Relaxed structures from a DFT study of a neutral N atom on Si's site in Br-covered Si(001)-2×1

They can include metastable forms and reference structures, such as a clean host or a free molecule. Learned potentials proposed many of the starting structures, and made any amorphous part.

A slab (Br16H32NSi223, net moment 1 μB), relaxed in r2SCAN+rVV10 with the first 64 atoms held:
272
Lattice="15.3748 0 0 0 15.3748 0 0 0 32.5" pbc="T T F"
H 1.133 1.922 6
H 2.711 1.922 6
H 4.977 1.922 6
H 6.554 1.922 6
H 8.82 1.922 6
H 10.398 1.922 6
H 12.664 1.922 6
H 14.242 1.922 6
H 1.133 5.766 6
H 2.711 5.766 6
H 4.977 5.766 6
H 6.554 5.766 6
H 8.82 5.766 6
H 10.398 5.766 6
H 12.664 5.766 6
H 14.242 5.766 6
H 1.133 9.609 6
H 2.711 9.609 6
H 4.977 9.609 6
H 6.554 9.609 6
H 8.82 9.609 6
H 10.398 9.609 6
H 12.664 9.609 6
H 14.242 9.609 6
H 1.133 13.453 6
H 2.711 13.453 6
H 4.977 13.453 6
H 6.554 13.453 6
H 8.82 13.453 6
H 10.398 13.453 6
H 12.664 13.453 6
H 14.242 13.453 6
Si 0 1.922 6.968
Si 3.844 1.922 6.968
Si 7.687 1.922 6.968
Si 11.531 1.922 6.968
Si 0 5.766 6.968
Si 3.844 5.766 6.968
Si 7.687 5.766 6.968
Si 11.531 5.766 6.968
Si 0 9.609 6.968
Si 3.844 9.609 6.968
Si 7.687 9.609 6.968
Si 11.531 9.609 6.968
Si 0 13.453 6.968
Si 3.844 13.453 6.968
Si 7.687 13.453 6.968
Si 11.531 13.453 6.968
Si 0 0 8.327
Si 3.844 0 8.327
Si 7.687 0 8.327
Si 11.531 0 8.327
Si 0 3.844 8.327
Si 3.844 3.844 8.327
Si 7.687 3.844 8.327
Si 11.531 3.844 8.327
Si 0 7.687 8.327
Si 3.844 7.687 8.327
Si 7.687 7.687 8.327
Si 11.531 7.687 8.327
Si 0 11.531 8.327
Si 3.844 11.531 8.327
Si 7.687 11.531 8.327
Si 11.531 11.531 8.327
Si 5.766 -0.001 9.687
Si 9.608 -0.002 9.682
Si 13.452 -0.001 9.687
Si 1.923 3.842 9.682
Si 5.766 3.843 9.686
Si 9.609 3.843 9.681
Si 13.453 3.843 9.686
Si 1.922 7.689 9.682
Si 5.766 7.688 9.686
Si 9.609 7.688 9.681
Si 13.453 7.688 9.686
Si 1.923 11.536 9.684
Si 5.766 11.532 9.687
Si 9.608 11.533 9.682
Si 13.452 11.533 9.687
Si 1.923 15.37 9.684
Si 1.923 1.918 11.035
Si 5.766 1.921 11.046
Si 9.607 1.921 11.035
Si 13.451 1.921 11.046
Si 1.924 5.766 11.036
Si 5.766 5.766 11.046
Si 9.608 5.766 11.035
Si 13.452 5.766 11.045
Si 1.923 9.613 11.035
Si 5.766 9.61 11.046
Si 9.607 9.61 11.035
Si 13.451 9.611 11.046
Si 5.767 13.453 11.05
Si 9.606 13.453 11.041
Si 1.929 13.453 11.052
Si 13.451 13.453 11.051
Si 0.006 1.917 12.396
Si 3.839 1.919 12.399
Si 7.692 1.921 12.401
Si 11.522 1.921 12.398
Si 0.007 5.765 12.396
Si 3.841 5.766 12.401
Si 7.693 5.765 12.399
Si 11.523 5.766 12.397
Si 0.006 9.613 12.396
Si 3.839 9.613 12.399
Si 7.692 9.609 12.401
Si 11.522 9.611 12.398
Si 0.004 13.453 12.406
Si 3.852 13.453 12.42
Si 7.69 13.453 12.409
Si 11.521 13.453 12.405
Si 0.012 3.84 13.749
Si 0.012 7.691 13.749
Si 0.005 0.001 13.764
Si 3.849 0.009 13.775
Si 7.694 0.003 13.766
Si 11.515 0.003 13.762
Si 3.836 3.84 13.755
Si 7.696 3.843 13.758
Si 11.518 3.843 13.754
Si 3.836 7.692 13.756
Si 7.696 7.687 13.758
Si 11.518 7.689 13.754
Si 0.005 11.529 13.764
Si 3.849 11.523 13.775
Si 7.694 11.527 13.766
Si 11.515 11.529 13.762
Si 1.924 0 15.134
Si 5.779 0.021 15.13
Si 9.603 0.004 15.145
Si 13.443 0.003 15.102
Si 1.923 3.842 15.129
Si 5.765 3.841 15.097
Si 9.607 3.845 15.135
Si 13.455 3.839 15.082
Si 1.923 7.689 15.129
Si 5.765 7.69 15.098
Si 9.607 7.686 15.135
Si 13.455 7.692 15.082
Si 1.924 11.531 15.134
Si 5.779 11.511 15.13
Si 9.602 11.527 15.145
Si 13.443 11.528 15.102
Si 13.444 1.93 16.449
Si 5.751 5.766 16.435
Si 13.464 5.766 16.416
Si 13.444 9.601 16.449
Si 13.438 13.453 16.449
Si 1.927 1.921 16.497
Si 9.604 1.93 16.512
Si 5.793 1.953 16.494
Si 1.923 5.766 16.491
Si 9.609 5.766 16.501
Si 1.927 9.61 16.497
Si 5.793 9.579 16.494
Si 9.604 9.601 16.512
Si 1.917 13.453 16.498
Si 5.761 13.453 16.454
Si 9.6 13.453 16.506
Si 3.871 1.931 17.841
Si 11.548 1.934 17.841
Si 15.346 1.916 17.818
Si 3.866 5.765 17.831
Si 7.639 5.766 17.813
Si 11.583 5.765 17.801
Si 15.347 5.766 17.812
Si 3.871 9.6 17.841
Si 11.548 9.597 17.841
Si 15.345 9.615 17.818
Si 3.864 13.453 17.833
Si 7.651 13.453 17.838
Si 11.545 13.453 17.842
Si 15.337 13.453 17.823
Si 7.696 1.975 17.904
Si 7.696 9.556 17.904
Si 3.874 0.002 19.189
Si 7.632 0.007 19.193
Si 11.562 0.01 19.19
Si 15.339 3.839 19.161
Si 3.882 3.853 19.2
Si 11.572 3.87 19.187
Si 3.882 7.678 19.2
Si 11.572 7.661 19.187
Si 15.339 7.692 19.161
Si 3.874 11.529 19.189
Si 7.632 11.524 19.194
Si 11.562 11.52 19.19
Si 15.32 11.534 19.181
Si 15.32 15.372 19.18
Si 7.698 3.938 19.276
Si 7.698 7.594 19.276
Si 9.593 0.062 20.449
Si 9.593 11.469 20.449
Si 1.905 0.001 20.453
Si 1.904 3.848 20.456
Si 1.903 7.683 20.456
Si 1.905 11.53 20.453
Si 5.748 0.002 20.635
Si 13.445 0 20.629
Si 13.468 3.848 20.599
Si 5.76 3.856 20.645
Si 9.692 4.181 20.556
Si 9.692 7.35 20.556
Si 5.761 7.675 20.646
Si 13.469 7.683 20.599
Si 5.748 11.529 20.635
Si 13.445 11.53 20.629
N 9.977 5.766 21.415
Si 9.573 2.072 21.735
Si 9.573 9.459 21.735
Si 1.888 1.924 21.779
Si 1.817 5.766 21.787
Si 1.888 9.607 21.779
Si 1.908 13.453 21.778
Si 9.606 13.453 21.763
Si 5.735 1.924 22.022
Si 13.439 1.933 22.001
Si 5.686 5.765 22.036
Si 13.382 5.765 21.979
Si 5.735 9.607 22.022
Si 13.439 9.598 22.001
Si 5.745 13.453 22.025
Si 13.436 13.453 22.023
Si 11.137 5.766 22.81
Si 7.755 1.931 23.242
Si 11.397 1.911 23.194
Si 3.66 5.766 23.24
Si 7.755 9.6 23.243
Si 11.397 9.62 23.194
Si 7.773 13.453 23.24
Si 0.063 1.927 23.276
Si 3.716 1.923 23.26
Si 15.371 5.765 23.307
Si 0.063 9.604 23.276
Si 3.716 9.608 23.26
Si 0.078 13.453 23.26
Si 3.729 13.453 23.274
Si 11.421 13.453 23.272
Si 7.468 5.765 23.534
Si 10.728 3.888 24.226
Si 10.728 7.643 24.226
Si 8.384 0.003 24.441
Si 8.385 11.528 24.441
Si 0.687 -0.001 24.473
Si 3.101 0.003 24.478
Si 10.79 0.017 24.452
Si 0.686 3.844 24.5
Si 3.102 3.847 24.464
Si 8.35 3.83 24.48
Si 0.685 7.687 24.5
Si 3.101 7.684 24.464
Si 8.349 7.701 24.479
Si 0.687 11.532 24.473
Si 3.101 11.528 24.478
Si 10.791 11.514 24.452
Br 11.766 4.02 26.186
Br 11.763 7.512 26.187
Br 7.612 -0.001 26.523
Br 3.947 3.854 26.519
Br 3.945 7.678 26.52
Br 7.615 11.532 26.524
Br 3.812 0.009 26.582
Br 11.506 0.077 26.555
Br 0.067 3.823 26.635
Br 0.065 7.707 26.635
Br 3.814 11.523 26.582
Br 11.508 11.456 26.554
Br 15.317 11.541 26.566
Br 15.315 15.365 26.565
Br 7.889 3.785 26.659
Br 7.887 7.745 26.658

A slab (Br16H32NSi223, net moment 1 μB), relaxed in r2SCAN+rVV10 with the first 64 atoms held:
272
Lattice="15.3748 0 0 0 15.3748 0 0 0 32.5" pbc="T T F"
H 1.133 1.922 6
H 2.711 1.922 6
H 4.977 1.922 6
H 6.554 1.922 6
H 8.82 1.922 6
H 10.398 1.922 6
H 12.664 1.922 6
H 14.242 1.922 6
H 1.133 5.766 6
H 2.711 5.766 6
H 4.977 5.766 6
H 6.554 5.766 6
H 8.82 5.766 6
H 10.398 5.766 6
H 12.664 5.766 6
H 14.242 5.766 6
H 1.133 9.609 6
H 2.711 9.609 6
H 4.977 9.609 6
H 6.554 9.609 6
H 8.82 9.609 6
H 10.398 9.609 6
H 12.664 9.609 6
H 14.242 9.609 6
H 1.133 13.453 6
H 2.711 13.453 6
H 4.977 13.453 6
H 6.554 13.453 6
H 8.82 13.453 6
H 10.398 13.453 6
H 12.664 13.453 6
H 14.242 13.453 6
Si 0 1.922 6.968
Si 3.844 1.922 6.968
Si 7.687 1.922 6.968
Si 11.531 1.922 6.968
Si 0 5.766 6.968
Si 3.844 5.766 6.968
Si 7.687 5.766 6.968
Si 11.531 5.766 6.968
Si 0 9.609 6.968
Si 3.844 9.609 6.968
Si 7.687 9.609 6.968
Si 11.531 9.609 6.968
Si 0 13.453 6.968
Si 3.844 13.453 6.968
Si 7.687 13.453 6.968
Si 11.531 13.453 6.968
Si 0 0 8.327
Si 3.844 0 8.327
Si 7.687 0 8.327
Si 11.531 0 8.327
Si 0 3.844 8.327
Si 3.844 3.844 8.327
Si 7.687 3.844 8.327
Si 11.531 3.844 8.327
Si 0 7.687 8.327
Si 3.844 7.687 8.327
Si 7.687 7.687 8.327
Si 11.531 7.687 8.327
Si 0 11.531 8.327
Si 3.844 11.531 8.327
Si 7.687 11.531 8.327
Si 11.531 11.531 8.327
Si 1.921 0 9.681
Si 5.766 0 9.688
Si 9.61 0 9.681
Si 13.453 0 9.696
Si 1.922 3.845 9.68
Si 5.766 3.844 9.686
Si 9.609 3.845 9.68
Si 13.453 3.845 9.689
Si 1.922 7.687 9.68
Si 5.766 7.687 9.686
Si 9.609 7.687 9.68
Si 13.453 7.687 9.689
Si 1.922 11.53 9.68
Si 5.766 11.531 9.686
Si 9.609 11.53 9.68
Si 13.453 11.53 9.689
Si 1.921 1.924 11.035
Si 5.766 1.924 11.047
Si 9.611 1.924 11.035
Si 1.922 5.766 11.035
Si 5.766 5.766 11.046
Si 9.609 5.766 11.035
Si 1.922 9.608 11.035
Si 5.766 9.609 11.046
Si 9.609 9.608 11.035
Si 1.921 13.451 11.035
Si 5.765 13.451 11.047
Si 9.611 13.451 11.035
Si 13.453 1.929 11.057
Si 13.453 5.766 11.051
Si 13.453 9.609 11.051
Si 13.453 13.446 11.057
Si 0.012 1.931 12.408
Si 3.835 1.925 12.397
Si 7.696 1.925 12.398
Si 11.519 1.931 12.408
Si 0.01 5.767 12.402
Si 3.837 5.767 12.397
Si 7.694 5.766 12.397
Si 11.521 5.768 12.402
Si 0.01 9.607 12.402
Si 3.837 9.608 12.397
Si 7.694 9.608 12.397
Si 11.522 9.608 12.402
Si 0.012 13.443 12.408
Si 7.696 13.45 12.397
Si 11.519 13.444 12.408
Si 3.835 13.45 12.398
Si 3.832 0 13.749
Si 7.7 0 13.749
Si 0.011 0 13.753
Si 11.52 0.001 13.754
Si 3.832 3.847 13.757
Si 7.699 3.847 13.757
Si 0.022 3.856 13.774
Si 11.509 3.857 13.774
Si 0.015 7.687 13.763
Si 3.835 7.688 13.756
Si 7.696 7.687 13.756
Si 11.516 7.688 13.763
Si 0.022 11.518 13.774
Si 3.832 11.528 13.757
Si 7.699 11.527 13.757
Si 11.509 11.519 13.774
Si 1.922 0 15.13
Si 5.766 0 15.08
Si 9.609 0 15.13
Si 13.453 0 15.088
Si 5.765 3.846 15.087
Si 13.453 3.849 15.094
Si 1.93 7.687 15.144
Si 5.766 7.687 15.093
Si 9.601 7.687 15.144
Si 13.453 7.687 15.091
Si 5.766 11.529 15.087
Si 13.453 11.525 15.094
Si 1.94 3.865 15.162
Si 9.591 3.865 15.162
Si 1.94 11.51 15.162
Si 9.591 11.51 15.162
Si 5.766 1.921 16.426
Si 13.453 1.923 16.435
Si 5.766 5.764 16.439
Si 13.453 5.771 16.444
Si 5.766 9.611 16.439
Si 13.453 9.604 16.443
Si 5.766 13.454 16.426
Si 13.453 13.452 16.435
Si 1.921 1.922 16.497
Si 9.61 1.922 16.497
Si 1.956 5.796 16.545
Si 9.575 5.796 16.545
Si 1.956 9.578 16.545
Si 9.575 9.579 16.545
Si 1.922 13.453 16.497
Si 9.61 13.453 16.497
Si 3.878 1.921 17.813
Si 7.653 1.922 17.813
Si 11.565 1.921 17.823
Si 15.341 1.921 17.823
Si 11.556 5.77 17.828
Si 15.35 5.769 17.828
Si 11.556 9.605 17.828
Si 15.35 9.605 17.828
Si 3.878 13.453 17.813
Si 7.653 13.454 17.813
Si 11.565 13.453 17.823
Si 15.342 13.454 17.824
Si 3.93 5.815 17.889
Si 7.6 5.816 17.889
Si 3.931 9.559 17.889
Si 7.601 9.56 17.889
Si 3.892 0 19.166
Si 7.639 0.001 19.166
Si 11.584 -0.001 19.182
Si 15.323 0 19.182
Si 3.896 3.845 19.163
Si 7.635 3.846 19.164
Si 11.576 3.843 19.179
Si 15.33 3.843 19.179
Si 11.534 7.688 19.18
Si 15.372 7.687 19.18
Si 3.896 11.529 19.164
Si 7.635 11.53 19.163
Si 11.576 11.532 19.179
Si 15.33 11.532 19.179
Si 4.142 7.687 19.349
Si 7.388 7.688 19.349
Si 1.925 0 20.426
Si 9.607 0 20.425
Si 1.929 3.847 20.431
Si 9.602 3.847 20.43
Si 2.021 7.687 20.42
Si 9.511 7.688 20.42
Si 1.929 11.528 20.43
Si 9.602 11.528 20.43
Si 5.765 0 20.607
Si 13.453 0 20.644
Si 13.453 3.843 20.628
Si 5.765 3.937 20.6
N 5.765 7.687 20.577
Si 13.453 7.688 20.619
Si 5.766 11.437 20.6
Si 13.453 11.532 20.628
Si 9.604 1.92 21.749
Si 1.918 5.777 21.744
Si 9.614 5.778 21.743
Si 1.917 9.597 21.744
Si 9.613 9.598 21.744
Si 9.602 13.454 21.75
Si 1.93 1.92 21.751
Si 5.764 6.038 21.782
Si 5.766 9.337 21.782
Si 1.928 13.454 21.75
Si 13.453 1.93 22.033
Si 5.765 1.964 21.987
Si 13.452 5.768 22.011
Si 13.453 9.607 22.012
Si 5.766 13.411 21.986
Si 13.453 13.445 22.033
Si 3.8 5.83 23.147
Si 7.731 5.833 23.143
Si 3.801 9.542 23.144
Si 7.731 9.544 23.146
Si 3.763 1.923 23.231
Si 7.77 1.92 23.226
Si 0.1 5.775 23.237
Si 11.43 5.776 23.238
Si 0.101 9.599 23.238
Si 11.431 9.6 23.237
Si 3.762 13.454 23.227
Si 7.769 13.452 23.229
Si 0.116 1.928 23.252
Si 11.414 1.929 23.254
Si 0.117 13.446 23.254
Si 11.415 13.447 23.252
Si 0.767 3.866 24.43
Si 3.196 3.888 24.384
Si 8.332 3.887 24.374
Si 10.76 3.867 24.43
Si 3.13 7.687 24.419
Si 8.401 7.688 24.418
Si 0.771 11.508 24.431
Si 3.2 11.487 24.377
Si 8.334 11.488 24.382
Si 10.762 11.509 24.43
Si 0.734 0 24.458
Si 3.147 0 24.453
Si 8.384 -0.001 24.451
Si 10.797 0.001 24.458
Si 0.723 7.687 24.451
Si 10.807 7.688 24.451
Br 7.655 0 26.549
Br 0.047 3.856 26.533
Br 3.899 3.885 26.491
Br 7.612 3.885 26.474
Br 11.469 3.857 26.536
Br 3.882 7.688 26.508
Br 7.649 7.687 26.508
Br 11.537 7.687 26.548
Br 15.369 7.687 26.548
Br 0.06 11.518 26.536
Br 3.917 11.487 26.478
Br 7.628 11.49 26.489
Br 11.482 11.519 26.533
Br 3.875 -0.001 26.55
Br 11.536 0 26.553
Br 15.37 0 26.553

A slab (Br16H32NSi223, net moment 1 μB), relaxed in r2SCAN+rVV10 with the first 64 atoms held:
272
Lattice="15.3748 0 0 0 15.3748 0 0 0 32.5" pbc="T T F"
H 1.133 1.922 6
H 2.711 1.922 6
H 4.977 1.922 6
H 6.554 1.922 6
H 8.82 1.922 6
H 10.398 1.922 6
H 12.664 1.922 6
H 14.242 1.922 6
H 1.133 5.766 6
H 2.711 5.766 6
H 4.977 5.766 6
H 6.554 5.766 6
H 8.82 5.766 6
H 10.398 5.766 6
H 12.664 5.766 6
H 14.242 5.766 6
H 1.133 9.609 6
H 2.711 9.609 6
H 4.977 9.609 6
H 6.554 9.609 6
H 8.82 9.609 6
H 10.398 9.609 6
H 12.664 9.609 6
H 14.242 9.609 6
H 1.133 13.453 6
H 2.711 13.453 6
H 4.977 13.453 6
H 6.554 13.453 6
H 8.82 13.453 6
H 10.398 13.453 6
H 12.664 13.453 6
H 14.242 13.453 6
Si 0 1.922 6.968
Si 3.844 1.922 6.968
Si 7.687 1.922 6.968
Si 11.531 1.922 6.968
Si 0 5.766 6.968
Si 3.844 5.766 6.968
Si 7.687 5.766 6.968
Si 11.531 5.766 6.968
Si 0 9.609 6.968
Si 3.844 9.609 6.968
Si 7.687 9.609 6.968
Si 11.531 9.609 6.968
Si 0 13.453 6.968
Si 3.844 13.453 6.968
Si 7.687 13.453 6.968
Si 11.531 13.453 6.968
Si 0 0 8.327
Si 3.844 0 8.327
Si 7.687 0 8.327
Si 11.531 0 8.327
Si 0 3.844 8.327
Si 3.844 3.844 8.327
Si 7.687 3.844 8.327
Si 11.531 3.844 8.327
Si 0 7.687 8.327
Si 3.844 7.687 8.327
Si 7.687 7.687 8.327
Si 11.531 7.687 8.327
Si 0 11.531 8.327
Si 3.844 11.531 8.327
Si 7.687 11.531 8.327
Si 11.531 11.531 8.327
Si 1.92 0.001 9.681
Si 5.766 0.002 9.687
Si 9.611 0.001 9.681
Si 13.453 0.007 9.696
Si 1.921 3.844 9.68
Si 5.766 3.844 9.685
Si 9.61 3.844 9.68
Si 13.453 3.845 9.688
Si 1.921 7.686 9.68
Si 5.766 7.686 9.686
Si 9.61 7.686 9.68
Si 13.453 7.685 9.689
Si 1.921 11.529 9.68
Si 5.766 11.53 9.686
Si 9.61 11.529 9.68
Si 13.453 11.529 9.69
Si 1.919 1.924 11.036
Si 5.766 1.925 11.048
Si 9.612 1.924 11.036
Si 1.921 5.764 11.036
Si 5.766 5.764 11.046
Si 9.61 5.764 11.036
Si 1.92 9.606 11.035
Si 5.766 9.607 11.045
Si 9.611 9.606 11.035
Si 1.917 13.453 11.033
Si 5.765 13.453 11.044
Si 9.614 13.453 11.033
Si 13.453 1.935 11.063
Si 13.453 5.763 11.052
Si 13.453 9.605 11.053
Si 13.453 13.452 11.05
Si 0.013 1.936 12.415
Si 3.834 1.926 12.398
Si 7.697 1.925 12.398
Si 11.518 1.936 12.415
Si 0.009 5.762 12.404
Si 3.837 5.764 12.397
Si 7.694 5.764 12.398
Si 11.522 5.763 12.404
Si 0.009 9.601 12.405
Si 3.836 9.606 12.396
Si 7.695 9.606 12.396
Si 11.522 9.602 12.405
Si 0.006 13.448 12.404
Si 11.525 13.449 12.404
Si 3.833 13.456 12.391
Si 7.698 13.455 12.391
Si 3.831 0.002 13.75
Si 7.7 0.001 13.75
Si 3.829 11.533 13.744
Si 7.702 11.533 13.744
Si 0.009 0.002 13.755
Si 11.522 0.002 13.755
Si 3.831 3.846 13.76
Si 7.7 3.845 13.76
Si 0.027 3.859 13.788
Si 11.504 3.859 13.788
Si 0.014 7.677 13.766
Si 3.835 7.684 13.755
Si 7.696 7.684 13.755
Si 11.517 7.678 13.766
Si 0.011 11.522 13.764
Si 11.52 11.522 13.764
Si 1.92 0.006 15.13
Si 5.766 0.004 15.081
Si 9.611 0.006 15.13
Si 5.766 3.84 15.087
Si 13.453 3.842 15.104
Si 1.931 7.678 15.145
Si 5.766 7.686 15.091
Si 9.6 7.678 15.145
Si 13.453 7.672 15.098
Si 1.928 11.524 15.138
Si 5.766 11.544 15.066
Si 9.603 11.524 15.138
Si 13.453 11.511 15.103
Si 13.453 15.368 15.092
Si 1.949 3.871 15.18
Si 9.582 3.871 15.18
Si 5.766 1.92 16.434
Si 13.453 1.913 16.444
Si 5.766 5.756 16.437
Si 5.765 9.629 16.408
Si 13.453 13.442 16.438
Si 5.766 13.458 16.424
Si 1.925 1.922 16.508
Si 9.606 1.922 16.508
Si 13.453 5.758 16.458
Si 1.929 9.594 16.505
Si 9.602 9.594 16.505
Si 13.453 9.583 16.456
Si 1.917 13.455 16.489
Si 9.614 13.455 16.489
Si 1.977 5.8 16.576
Si 9.554 5.8 16.576
Si 3.882 1.931 17.827
Si 7.65 1.931 17.827
Si 11.563 1.905 17.832
Si 15.343 1.905 17.832
Si 11.549 5.749 17.839
Si 15.357 5.749 17.839
Si 3.896 9.612 17.815
Si 7.634 9.612 17.815
Si 11.551 9.579 17.834
Si 15.355 9.579 17.833
Si 11.562 13.435 17.822
Si 15.343 13.435 17.823
Si 3.871 13.47 17.805
Si 7.66 13.47 17.805
Si 3.968 5.83 17.928
Si 7.563 5.83 17.928
Si 3.887 11.544 19.142
Si 7.644 11.544 19.142
Si 3.891 0.003 19.176
Si 7.64 0.003 19.176
Si 3.907 3.842 19.202
Si 7.624 3.843 19.202
Si 11.571 3.821 19.195
Si 15.334 3.821 19.195
Si 0.029 7.657 19.197
Si 11.502 7.657 19.197
Si 11.575 11.508 19.176
Si 15.331 11.508 19.176
Si 11.58 15.351 19.185
Si 15.326 15.352 19.185
Si 4.203 7.8 19.294
Si 7.328 7.8 19.294
N 5.765 8.115 20.222
Si 2.078 7.654 20.436
Si 9.452 7.654 20.437
Si 1.93 11.502 20.424
Si 9.601 11.502 20.424
Si 1.923 15.355 20.437
Si 9.608 15.355 20.437
Si 1.932 3.813 20.453
Si 9.599 3.813 20.453
Si 13.453 3.808 20.64
Si 13.453 7.649 20.622
Si 5.765 11.477 20.568
Si 13.453 11.492 20.623
Si 5.766 15.328 20.62
Si 13.453 15.328 20.64
Si 5.766 3.779 20.663
Si 5.766 9.335 21.606
Si 1.913 9.566 21.738
Si 9.617 9.566 21.738
Si 1.927 13.424 21.746
Si 9.604 13.424 21.746
Si 1.926 1.888 21.781
Si 9.605 1.888 21.781
Si 1.953 5.731 21.774
Si 9.578 5.731 21.775
Si 13.453 1.874 22.025
Si 13.453 5.732 22.026
Si 13.453 9.565 22.01
Si 5.766 13.388 21.984
Si 13.453 13.395 22.033
Si 5.766 1.852 22.051
Si 5.766 5.554 22.191
Si 3.829 9.45 23.083
Si 7.703 9.449 23.084
Si 0.101 9.545 23.234
Si 11.43 9.545 23.234
Si 3.761 13.389 23.22
Si 7.77 13.389 23.22
Si 3.743 1.848 23.283
Si 7.788 1.848 23.283
Si 0.094 1.862 23.266
Si 11.437 1.862 23.265
Si 0.109 5.719 23.251
Si 3.732 5.661 23.312
Si 7.798 5.661 23.314
Si 11.422 5.719 23.251
Si 0.118 13.386 23.252
Si 11.413 13.386 23.252
Si 3.23 11.396 24.336
Si 8.302 11.396 24.337
Si 3.147 7.629 24.432
Si 8.384 7.63 24.434
Si 0.794 11.444 24.416
Si 10.737 11.445 24.416
Si 3.1 3.746 24.518
Si 8.432 3.746 24.518
Si 0.695 3.785 24.479
Si 10.836 3.785 24.478
Si 0.734 7.639 24.454
Si 10.797 7.639 24.454
Si 0.72 15.306 24.469
Si 3.131 15.284 24.472
Si 8.4 15.284 24.472
Si 10.812 15.306 24.469
Br 3.93 11.425 26.445
Br 7.602 11.426 26.445
Br 3.884 7.676 26.525
Br 7.65 7.681 26.53
Br 0.097 11.476 26.527
Br 11.434 11.477 26.527
Br 3.835 3.771 26.612
Br 7.696 3.771 26.612
Br 11.588 3.816 26.568
Br 15.319 3.817 26.568
Br 0.002 7.655 26.55
Br 11.53 7.655 26.55
Br 3.864 15.282 26.568
Br 7.667 15.281 26.568
Br 11.55 15.326 26.564
Br 15.357 15.326 26.564
